crystal & symmetry & system & method & remark & result \\
\hline
tetragonal TaMoCuAl5 & P4/mmm & - & rSCAN & - & density of states within about 0.2 eV of the Fermi level 0.385 states/eV per atom \\
hexagonal CoZn & P-6m2 & - & r2SCAN meta-GGA & - & density of states within about 0.2 eV of the Fermi level 0.651 states/eV per atom; mean Fermi velocity 4.207 10⁵ m/s; spin polarisation near the Fermi level -62.78 %; largest spin moment on one atom 1.832 μB \\
CuZr & Cm & - & revPBE & - & density of states within about 0.2 eV of the Fermi level 1.055 states/eV per atom \\
rock salt lanthanum monosulphide & - & - & r²SCAN+rVV10 & - & density of states within about 0.2 eV of the Fermi level 0.523 states/eV per atom; mean Fermi velocity 7.567 10⁵ m/s \\
tetragonal LaAgSb2 & P4/nmm & - & r2SCAN meta-GGA & doubtful & density of states within about 0.2 eV of the Fermi level 0.201 states/eV per atom \\
hexagonal CaAl2 & P6/mmm & initial structure: P-3m1 & r2SCAN meta-GGA & - & density of states within about 0.2 eV of the Fermi level 0.391 states/eV per atom; energy relative to the P6/mmm structure 1.24 meV/atom \\
CuO2 & Cmcm & at 20 GPa & PBE+D3(BJ) & - & density of states within about 0.2 eV of the Fermi level 0.777 states/eV per atom \\
IrNi3Ge2Si2 & Pm & +3% biaxial strain in the (001) plane & DFT-LDA & - & density of states within about 0.2 eV of the Fermi level 0.305 states/eV per atom; energy relative to the unstrained cell 18.66 meV/atom; mean in-plane stress, positive in tension 7.294 GPa \\
trigonal ZrNb3Al2C2 & P3m1 & at a pressure of 3 GPa & DFT (PBEsol) & - & density of states within about 0.2 eV of the Fermi level 0.384 states/eV per atom \\
FeCoNi & I4mm & -1% biaxial strain in the (100) plane & DFT (PBEsol) & - & density of states within about 0.2 eV of the Fermi level 1.123 states/eV per atom; mean Fermi velocity 2.618 10⁵ m/s; spin polarisation near the Fermi level -66.78 %; largest spin moment on one atom 2.540 μB \\
trigonal YAl2Si2 & P-3m1 & -1.2% [1-100] uniaxial strain & PW91 & - & density of states within about 0.2 eV of the Fermi level 0.337 states/eV per atom \\
tetragonal NdAu2Ge2 & I4/mmm & in the unit cell of NdAu2Si2 & LDA+SOC & - & density of states within about 0.2 eV of the Fermi level 2.548 states/eV per atom; largest spin moment on one atom 3.221 μB \\
rhombohedral Hf4WC5 & R-3m & +1% (0001) biaxial strain & DFT (PBEsol) & - & density of states within about 0.2 eV of the Fermi level 0.206 states/eV per atom; energy relative to the unstrained cell 4.116 meV/atom; mean in-plane stress, positive in tension 5.438 GPa \\
rhombohedral La2FeAlO6 & R-3 & - & DFT (PBEsol) & doubtful & density of states within about 0.2 eV of the Fermi level 0.502 states/eV per atom; spin polarisation near the Fermi level -100 % \\
SiGe & P63/mmc & - & DFT (PBE) & - & density of states within about 0.2 eV of the Fermi level 0.371 states/eV per atom; energy relative to the I-4m2 structure 29.75 meV/atom \\
hexagonal ScTe (scandium monotelluride) & P6_3/mmc & +3% [0001] uniaxial strain & DFT-LDA & doubtful: the average over energy may be far from the value at the Fermi level itself, and can even change the other way & density of states within about 0.2 eV of the Fermi level 0.564 states/eV per atom \\
tetragonal Pd3Au5 & I4/mmm & - & DFT-LDA & - & density of states within about 0.2 eV of the Fermi level 0.457 states/eV per atom \\
orthorhombic Ca2PbSn5 & Pmmm & - & r2SCAN meta-GGA & - & density of states within about 0.2 eV of the Fermi level 0.341 states/eV per atom \\
hexagonal SbBN2 & P-6m2 & in the unit cell of AlBN2 & DFT-LDA & - & density of states within about 0.2 eV of the Fermi level 0.401 states/eV per atom \\
Zr2Ni & I4/mcm & at 6 GPa & r2SCAN meta-GGA & - & density of states within about 0.2 eV of the Fermi level 0.870 states/eV per atom \\
hexagonal InP (indium monophosphide) & P6_3/mmc & - & r2SCAN meta-GGA & - & density of states within about 0.2 eV of the Fermi level 0.307 states/eV per atom; mean Fermi velocity 6.371 10⁵ m/s; energy relative to the zinc blende structure 343.1 meV/atom \\
monoclinic NiCuSe2S2 & P2/m & +1% [001] uniaxial strain & optB88-vdW & - & density of states within about 0.2 eV of the Fermi level 0.543 states/eV per atom \\
AlGaAs2 & P4/mmm & - & DFT (PBE) & - & density of states within about 0.2 eV of the Fermi level 0.497 states/eV per atom; mean Fermi velocity 6.943 10⁵ m/s \\
RuPtMn2 & F-43m & on the lattice of FePtMn2 & DFT (PBE) & doubtful & density of states within about 0.2 eV of the Fermi level 1.380 states/eV per atom; mean Fermi velocity 2.626 10⁵ m/s; spin polarisation near the Fermi level 6.04 %; largest spin moment on one atom 2.556 μB \\